Calculated properties

| compound | space group | system | method | ²⁵Mg quadrupolar coupling constant CQ [MHz] | Voronoi atomic spin population ρ [electrons] |
|---|---|---|---|---|---|
| MgO | Fm-3m | Al on Mg's site next to Sc on Mg's site, charge +1, spin 1/2, about C2v symmetry, nucleus: Mg with 6 O at 2.08 to 2.35 Å, 2.99 Å from the atom with the most spin, mean of 2 alike | DD-PBE0 on HSE06 geometries | 5.83 | 0.022 |